Calculated properties

formula, space group, case, method, remark, result
amorphous In-Zn oxide (In:Zn = 1:5), -, "Zn atom (bonded to 3 O at 1.89 to 1.92 Å), defect-free, quenched sample 3", r2SCAN meta-GGA, such values missed their lab check; a learned potential made the glass, C_Q(⁶⁷Zn) 53.2 MHz; asymmetry ηQ of the quadrupole coupling tensor 0.07
TiN(111)/orthorhombic Hf0.5Zr0.5O2/TiN(111) stack, -, N atom (bonded to 4 Ti at 1.85 to 2.42 Å; 2.2 Å from the defect's centre; 0.4 Å into the electrode from the electrode's outer plane that the polarization points towards) at interstitial O (2.6 Å into the electrode from the electrode's outer plane that the polarization points towards) in a stack, LAK ΔSCF on r2SCAN geometries, atoms' shifts narrowly missed their lab check; one small model of the interface; a lower structure may be missing; the stack's own moments are left out, Fermi-level-referenced N 1s binding energy (calibrated with one measured line) 396.10 eV; N 1s core-level shift (CLS) referenced to the mean binding energy within the electrode in the absence of the defect -0.89 eV
WC, P-6m2, "chlorine trapped by the carbon vacancy, Cl adjacent to 6 W and 8 C", PBEsol on rescaled r2SCAN geometries, "not checked against measurements; the small cell strains the interstitial, raising its energy", "Eb of interstitial Cl to the vacancy (no ZPE, Eb > 0 for attraction) 7.77 eV; trapping energy of interstitial chlorine at the vacancy (positive if trapping is favourable, including r2SCAN zero-point energy) 7.77 eV"
α-quartz GeO2, P3121, "Hf on Ge's site next to Hf on Ge's site, charge +1, spin 1/2, about C1 symmetry, nucleus: Hf with 4 O at 1.91 to 2.09 Å, part of the defect, 2.09 Å from the atom with the most spin", r2SCAN on HSE06 geometries, "a lower, rearranged state exists; the isotropic part lacks core polarization", ¹⁷⁷Hf Fermi contact hyperfine interaction -24.6 MHz; axial part (A∥ − A_iso)/2 of the ¹⁷⁷Hf hyperfine tensor 4.05 MHz
Ni(CH3)Cl* + H* → NiCl* + CH4* on Al-terminated NiAl(100), -, -, optB88-vdW//rev-vdW-DF2, the same calculation in rev-vdW-DF2 missed its lab check, activation barrier from reactants adsorbed at infinite separation 1.18 eV
Si2Cl6* dissociation to SiCl2SiCl3* + Cl* on the (112) face of Si-terminated tetragonal MoSi2 carrying 1.8 C6H6 per nm², -, cell cross-section 1.65 nm^2, harmonic transition-state theory on rev-vdW-DF2, "this method missed its lab check on clean surfaces' barriers; may be too fast, as any rise to the separated fragments isn't counted", "lg(k_fwd/s⁻¹) at 200 °C 5.7; lg(k_fwd/s⁻¹) at 300 °C 6.8; lg(k_fwd/s⁻¹) at 400 °C 7.6; log10 of the probability of reaction per impinging gas molecule at 300 °C, provided the layer does not block it -4.1"
hexagonal La2O3, P-3m1, "F on O's site next to Si on La's site, charge +1, spin 1/2, on the O site with 6 La at a mean 2.73 Å, about C1 symmetry, nucleus: La with 7 O at 2.32 to 2.88 Å, 3.76 Å from the atom with the most spin", r2SCAN on HSE06 geometries, this charge is never the stable one; the cell is far too small for this state, Voronoi atomic spin population ρ 0.111 electrons
diamond cubic Si, -, "Bi on a lattice site paired with S on a lattice site, total magnetic moment 0 μB for q = +1 and 1 μB for q = 0", r2SCAN meta-GGA, it has rearranged away from the named sites; depends on the cell's size; such energies were too low in their lab check, "vertical emission energy for radiative electron capture at charge state +1 0.05 eV; vertical absorption energy for exciting an electron from the defect at charge 0 to the conduction band 0.11 eV; vertical optical emission energy, defect to valence band, charge 0 before capture 0.66 eV; vertical hole photoionization energy of the defect in charge state +1 0.72 eV"
α-cristobalite SiO2(101) with 4.9 single silanols per nm², -, "band of the symmetric C-H stretch of CH3 bonded to N (6 modes per cell) at the reacting site after the step Ge-O-H* + Hf(NMe2)4 → Ge-O-Hf(NMe2)3* + HNMe2 (earlier: GeCl4 binds at O-H and loses Cl as HCl, then H2O replaces the grafted group's Cl with OH, releasing HCl (three times)), 1.6 nm² cell", r2SCAN+rVV10, such values missed their lab check in r2SCAN+rVV10; the product may have lower forms, harmonic wavenumber of the lowest mode in the band 2931 cm⁻¹; maximum harmonic wavenumber among the band's modes 2946 cm⁻¹
bare α-Al2O3(1-102), -, "ordered monolayer of the phosphonic acid C18H39O3P (R-PO(OH)2 → RPO3H* + H*, R = octadecyl, H* on a surface anion), 4.11 molecules per nm², 1 per cell", optB88-vdW on rev-vdW-DF2 geometries, this kind of calculation missed its lab check; such changes were mostly too negative, "change in work function after coating, taken as the vacuum-level step with band bending neglected -1.15 eV"
clean (-111)-oriented monoclinic ZrO2 surface, -, "N atom (bonded to H, C and Si, and to Zr of the surface; donating an H bond to O) of intact adsorbed SiH2(NHtBu)2, adsorbate coverage of 0.75 per nm²", r2SCAN ΔSCF on r2SCAN+rVV10 geometries, "its lab check passed, but had no case like this", binding energy Eb of the nitrogen 1s level with respect to the vacuum level of the surface without adsorbates (calibrated to one measured line) 403.14 eV
a-Ga-Zn-O (cation ratio Ga:Zn = 1:2), -, "O atom (bonded to 3 Ga; 2.47 Å from the defect) at an O vacancy holding one H (charge -1; as H on metal; the missing O was bonded to 1 Ga and 2 Zn; nearest metals Zn at 1.3 Å, Zn at 2.0 Å, Ga at 2.7 Å, Ga at 3.2 Å and Ga at 3.4 Å)", r2SCAN meta-GGA, "such values missed their lab check; a learned potential made the glass; metals trap two of the electrons, and in HSE06 such forms are almost never as stable as charge +1", ¹⁷O quadrupole coupling C_Q (eQV_zz/h) 6.49 MHz; asymmetry ηQ of the quadrupole coupling tensor 0.27
reaction Zr(MeCp)2* → Zr(cyclo[C(CH3)CHCCHCH])(MeCp)* + H* on Al-terminated D023-ZrAl3(110), -, -, optB88-vdW//rev-vdW-DF2, "this method puts whole depositions too far uphill; an adsorbate's ring lies on the surface, and has nearly left its metal", energy of reaction with all species adsorbed separately -0.35 eV
hydroxyl-covered anatase TiO2(001) with a terminal OH density of 4.7 × 10¹⁴ cm⁻², -, "N atom (in C8H20N2Ti; bonded to 2 C and Ti; one of 2 alike) of the adsorbed product of the step O-H* + O-Ti(NEt2)3* → (O)2Ti(NEt2)2* + HNEt2 (earlier: Ti(NEt2)4 binds at O-H and loses NEt2 as HNEt2), adsorbate coverage of 0.78 per nm²", PBEsol ΔSCF on r2SCAN+rVV10 geometries, "its lab check passed, but had no case like this; the real surface's full reconstruction is left out; the product may have lower forms", binding energy Eb of the nitrogen 1s level with respect to the vacuum level of the surface without adsorbates (calibrated to one measured line) 403.14 eV
polar orthorhombic (Pca21) Hf0.5Zr0.5O2 with Gd on 12.5% of the cation sites and compensating vacancies on 3.12% of the O sites, -, "uniform cation-plane-crossing switching path through Pbcm (oxygen crosses), (001) film, ε_biax = 0%, one quasirandom Hf14Zr14Gd4O62 cell", DFT (PBEsol), not checked against measurements, energy barrier for polarization reversal 163.5 meV per formula unit; energy difference between the reversed and initial states at fixed dopant positions 24.7 meV per formula unit; half of the polarisation reversal 2P_s along the c-axis 69.7 μC/cm2
elementary step CH* → C* + H* on CoAl(110) (Al/Co-terminated), -, -, optB88-vdW//rev-vdW-DF2, not checked against measurements, energy of reaction with all species adsorbed separately -0.10 eV
Hf_Si near the HfO2/Si(001) interface, -, "0.4 Angstrom into the amorphous HfO2 layer from interface 2, the lower Si(001) surface facing HfO2, site bonded to 2 O + 2 Si", HSE06 hybrid DFT, one site in one model; shallow levels aren't counted; includes a wider rearrangement of the stack, equilibrium charge state at EF = E_VBM of Si 1 e; equilibrium defect charge for the Fermi level at EC of Si 0.00 e
the reaction CHCCHC* → 2 CHC* on Ir(100), -, -, harmonic transition-state theory on optB88-vdW//rev-vdW-DF2, the same calculation in rev-vdW-DF2 missed its lab check on barriers, lg(k_fwd/s⁻¹) at 200 °C -0.8; lg(k_fwd/s⁻¹) at 300 °C 1.7; lg(k_fwd/s⁻¹) at 400 °C 3.5; log10 of the backward rate constant in site⁻¹ s⁻¹ at 300 °C and unit coverages -1.5
OH-terminated amorphous Ta2O5 (4.7 OH nm⁻²), -, "surface O atom (bonded to H and Ta, and to Al of the adsorbate; 2.2 Å below the adsorbate-free surface's top heavy atom) beside the adsorbed product of the step O-AlEt2* + H2O → O-AlEt(OH)* + C2H6 (earlier: AlEt3 monomer binds at O-H and loses Et as C2H6), adsorbate coverage of 0.79 per nm²", HSE06 ΔSCF on r2SCAN+rVV10 geometries, "its lab check passed, but had no case like this; one small patch, and a learned potential made the glass; the surface is metastable, as it has a lower form; the product may have lower forms", binding energy Eb of the oxygen 1s level with respect to the vacuum level of the surface without adsorbates (calibrated to one measured line) 536.65 eV; oxygen 1s core-electron binding energy shift (ΔCEBE) from the same level in the substrate 1.33 eV
O interstitial near the o-Hf0.5Zr0.5O2(100)/a-SiO2 interface, -, "distance to interface 1 = 4.8 Å, in a-SiO2, CN(Si) = 2 at q = 0, CN(Si) = 2 at q = -2", r2SCAN meta-GGA, one site in one model; a metastable level in HSE06; the defect moves or rebonds away from this site; its depth differs with its charge; the same calculation in HSE06 missed its lab check, "trap energy above the o-Hf0.5Zr0.5O2 valence band maximum, 0/-1 transition 2.30 eV; trap energy above the o-Hf0.5Zr0.5O2 valence band maximum, -1/-2 transition 2.36 eV"
intermediate species formed as Mo(CH2CHCH2)4 and HI undergo gas-phase protonolysis to Mo(CH2CHCH2)3I and CH3CHCH2, -, "2S + 1 = 1, sole reacting bonds: old Mo-C, new H-C", PW6B95-D3(BJ)//ωB97X-D3(BJ), not checked against measurements, ΔH_298 with respect to the isolated reactants 20.7 kJ mol⁻¹
wurtzite AlN, -, "substitutional Ir impurity at the Al site, q = -1, spin state 2S = 3", r2SCAN meta-GGA, -, d(Ir–N) to the closest N atom 2.10 Å; bond-stretching force constant k between Ir and its nearest N neighbor 7.4 eV/Å²; Ir–N distance (2nd to 4th nearest N atoms) 2.15 Å; radial force constant kr between Ir and each of the 2nd to 4th closest neighbouring N atoms 6.7 eV/Å²
amorphous In-Ga oxide (In:Ga = 1:2), -, "Ga atom (with a share of the trapped electrons; neighbours O at 1.89, 1.92 and 2.04 Å; nearest metal Ga at 2.41 Å; 1.59 Å from the defect) at an O vacancy (charge 0; the missing O was bonded to 3 Ga; nearest metals Ga at 1.6 Å, Ga at 2.0 Å, Ga at 2.1 Å, In at 3.3 Å and Ga at 3.4 Å)", LAK ΔSCF on r2SCAN geometries, not checked against measurements; a learned potential made the glass; includes a lasting rearrangement of the glass, Ga 2p core-level binding energy shift relative to the Ga average in the defect-free film -0.35 eV
(111) surface of germanium with every outermost atom terminated by a single hydrogen atom, -, "etch step (*Ge)Si(OH)3 + HF(g) + H2O(g) → *GeH + H2O(g) + SiF(OH)3(g) (HF breaking the last Si-Ge back bond, with H2O as the proton's relay), supercell cross-section 1.25 nm²", RPBE//r2SCAN+rVV10, r2SCAN+rVV10 missed its lab check on barriers, activation barrier relative to the adsorbed reactants 1.29 eV; E(TS) − E(separated reactants) 0.73 eV; reverse barrier from the adsorbed products 2.08 eV